r2SCAN molecular dynamics gives a PKA on the Si sublattice of Si [Fd3̄m] (144-atom simulation box at 0 K, one trajectory at recoil energy 35.7 eV, 4 bonded Si neighbours, knock-on along [-1 -0.52 -0.09] at 43° to the direction towards one of them, Si atom 3.7 Å forward along the recoil axis and 1.2 Å off it) (remark: from the last frame, without relaxing) a number of vacant Si sites left of 1, a number of atoms left out of place (interstitial, shifted or on another element's site) of 2, a number of atoms that took a like atom's site of 1 and a final distance of the struck atom from its site of 4.5 Å.